DFT results

Crystal	Case	Method	Remark	Result
bare Si(111), with adatoms and rest atoms (2×2)	Cl atom (bonded to Hf; Cl-Hf 2.30 Å) of intact adsorbed HfCl4, coverage 0.65 per nm²	r2SCAN ΔSCF on r2SCAN+rVV10 geometries	not checked against measurements; the real surface's full reconstruction is left out; partly dissociated, with a bond stretched by over 18%; at best metastable, as a reacted form is lower	core-level Cl 2p3/2 binding-energy shift (relative to Cl bonded to Hf in gaseous HfCl4) -2.00 eV; initial-state part of the Cl 2p3/2 shift (relative to Cl bonded to Hf in gaseous HfCl4) -0.37 eV; final-state (screening) part of the Cl 2p3/2 shift (relative to Cl bonded to Hf in gaseous HfCl4) -1.63 eV
(101)-oriented α-cristobalite SiO2 with a single-silanol surface concentration of 4.9 × 10¹⁴ cm⁻²	Cl atom (in Cl4Ta; bonded to Ta) of the adsorbed product of the step O-H* + TaCl5 → O-TaCl4* + HCl, coverage 0.61 × 10¹⁴ cm⁻²	PBEsol ΔSCF on r2SCAN+rVV10 geometries	not checked against measurements; the product may have lower forms	core-level Cl 2p3/2 binding-energy shift (relative to Cl bonded to Ta in gaseous TaCl5, a mean over 5 such atoms) -0.63 eV
Ge(100)-(2×1):H,OH with one of each on every dimer and all OH along the same edge of the row	Cl atom (in Cl3Zr; bonded to Zr; one of 3 alike) of reacted ZrCl4 (split into Cl3HOZr (with OH from the slab, on O) and Cl (on Ge)), coverage 0.78 × 10¹⁴ cm⁻²	r2SCAN ΔSCF on r2SCAN+rVV10 geometries	not checked against measurements; other products may be lower	core-level Cl 2p3/2 binding-energy shift (relative to Cl bonded to Zr in gaseous ZrCl4) -2.46 eV; initial-state part of the Cl 2p3/2 shift (relative to Cl bonded to Zr in gaseous ZrCl4) -1.27 eV; final-state (screening) part of the Cl 2p3/2 shift (relative to Cl bonded to Zr in gaseous ZrCl4) -1.19 eV
Si0.5Ge0.5(100) with OH and H coadsorbed at the Si and Ge sites, respectively, of every dimer, on alternate sides of the row	Cl atom (bonded to Al; one of 3 alike) of intact adsorbed AlCl3, coverage 0.82 × 10¹⁴ cm⁻²	r2SCAN ΔSCF on r2SCAN+rVV10 geometries	not checked against measurements; one random arrangement of the alloy	core-level Cl 2p3/2 binding-energy shift (relative to Cl bonded to Al in gaseous AlCl3) -2.59 eV; initial-state part of the Cl 2p3/2 shift (relative to Cl bonded to Al in gaseous AlCl3) -1.04 eV; final-state (screening) part of the Cl 2p3/2 shift (relative to Cl bonded to Al in gaseous AlCl3) -1.55 eV
clean Ta(110) surface	Cl atom (bonded to Si, and to 3 Ta of the surface) of intact adsorbed SiMe3Cl, coverage 0.81 × 10¹⁴ cm⁻²	r2SCAN ΔSCF on r2SCAN+rVV10 geometries	not checked against measurements; at best metastable, as a reacted form is lower	core-level Cl 2p3/2 binding-energy shift (relative to Cl bonded to Si in gaseous SiMe3Cl, after adding the adsorbate-free surface's work function) 0.53 eV; initial-state part of the Cl 2p3/2 shift (relative to Cl bonded to Si in gaseous SiMe3Cl, after adding the adsorbate-free surface's work function) 3.61 eV; final-state (screening) part of the Cl 2p3/2 shift (relative to Cl bonded to Si in gaseous SiMe3Cl, after adding the adsorbate-free surface's work function) -3.08 eV
La2O3(0001) (hexagonal, hydroxylated, 10.0 OH/nm²)	Cl atom (bonded to 3 La of the surface; accepting an H bond from O) of reacted SiHCl3 (split into Cl2HSi (on O) and Cl (on La)), coverage 0.83 × 10¹⁴ cm⁻²	PBEsol ΔSCF on r2SCAN+rVV10 geometries	not checked against measurements; one of several forms of this termination; the surface is metastable, as it has a lower form; other products may be lower; a little less sure, as it converged slowly	core-level Cl 2p3/2 binding-energy shift (relative to Cl bonded to Si in gaseous SiHCl3) -4.87 eV
bare Mo(110)	Cl atom (bonded to Si) of intact adsorbed SiMeCl3, coverage 0.89 per nm²	r2SCAN ΔSCF on r2SCAN+rVV10 geometries	not checked against measurements; at best metastable, as a reacted form is lower; the hole is probably overscreened in this small cell; a charge-transfer final state, so the main line may lie higher	core-level Cl 2p3/2 binding-energy shift (relative to Cl bonded to Si in gaseous SiMeCl3, after adding the adsorbate-free surface's work function) -0.72 eV; final-state (screening) part of the Cl 2p3/2 shift (relative to Cl bonded to Si in gaseous SiMeCl3, after adding the adsorbate-free surface's work function) -1.87 eV
p(2×1)-O/W(110) (0.5 ML, threefold hollow)	Cl atom (in ClMoO2; bonded to Mo) of the adsorbed product of the step MoO2Cl2 → MoO2Cl* + Cl*, coverage 0.88 × 10¹⁴ cm⁻²	r2SCAN ΔSCF on r2SCAN+rVV10 geometries	not checked against measurements; the product may have lower forms	core-level Cl 2p3/2 binding-energy shift (relative to Cl bonded to Mo in gaseous MoO2Cl2, after adding the adsorbate-free surface's work function) -3.32 eV; initial-state part of the Cl 2p3/2 shift (relative to Cl bonded to Mo in gaseous MoO2Cl2, after adding the adsorbate-free surface's work function) -0.98 eV; final-state (screening) part of the Cl 2p3/2 shift (relative to Cl bonded to Mo in gaseous MoO2Cl2, after adding the adsorbate-free surface's work function) -2.34 eV
bare Pt(111)	Cl atom (in ClF; bonded to F, and to Pt of the surface) of reacted ClF3 (split into ClF (on Pt) and 2 × F (on Pt)), coverage 0.94 per nm²	PBEsol ΔSCF on r2SCAN+rVV10 geometries	not checked against measurements; other products may be lower	core-level Cl 2p3/2 binding-energy shift (relative to Cl bonded to 3 F in gaseous ClF3, after adding the adsorbate-free surface's work function) -7.26 eV
aminated (001) surface of monoclinic HfO2 with 3.8 bridging NH2 and 3.8 bridging OH groups per nm²	Cl atom (bonded to Hf of the surface; accepting an H bond from N) of reacted Cl2 (split into Cl (on Hf) and Cl (on N)), coverage 0.95 × 10¹⁴ cm⁻²	r2SCAN ΔSCF on r2SCAN+rVV10 geometries	not checked against measurements; the surface is metastable, as it has a lower form; other products may be lower	core-level Cl 2p3/2 binding-energy shift (relative to Cl bonded to Cl in gaseous Cl2) -5.76 eV; initial-state part of the Cl 2p3/2 shift (relative to Cl bonded to Cl in gaseous Cl2) -3.80 eV; final-state (screening) part of the Cl 2p3/2 shift (relative to Cl bonded to Cl in gaseous Cl2) -1.96 eV
ZnO(10-10) (wurtzite), hydroxylated, with 3.0 terminal OH/nm², 3.0 bridging OH/nm² and 3.0 H2O/nm²	Cl atom (in Cl5Si2; bonded to Si; one of 5 alike) of the adsorbed product of the step O-H* + Si2Cl6 → O-Si(SiCl3)Cl2* + HCl (SiCl3 = trichlorosilyl), coverage 0.75 × 10¹⁴ cm⁻²	HSE06 ΔSCF on r2SCAN+rVV10 geometries	not checked against measurements; the product may have lower forms	core-level Cl 2p3/2 binding-energy shift (relative to Cl bonded to Si in gaseous Si2Cl6) -1.41 eV
bare β-Si3N4(10-10)	Cl atom (in AlCl; bonded to Al) of reacted AlCl3 (split into AlCl (on N) and 2 × Cl (on Si)), coverage 0.76 per nm²	r2SCAN ΔSCF on r2SCAN+rVV10 geometries	not checked against measurements; other products may be lower	core-level Cl 2p3/2 binding-energy shift (relative to Cl bonded to Al in gaseous AlCl3) -1.33 eV; initial-state part of the Cl 2p3/2 shift (relative to Cl bonded to Al in gaseous AlCl3) -0.25 eV; final-state (screening) part of the Cl 2p3/2 shift (relative to Cl bonded to Al in gaseous AlCl3) -1.08 eV
hydroxyl-terminated α-Al2O3(0001) at a bridging OH coverage of 15.3 nm⁻²	Cl atom (in Cl2OV; bonded to V; accepting an H bond from O; Cl-V 2.29 Å) of the adsorbed product of the step O-H* + VOCl3 → O-VOCl2* + HCl, coverage 0.73 × 10¹⁴ cm⁻²	HSE06 ΔSCF on r2SCAN+rVV10 geometries	not checked against measurements; the product may have lower forms	core-level Cl 2p3/2 binding-energy shift (relative to Cl bonded to V in gaseous VOCl3) -4.08 eV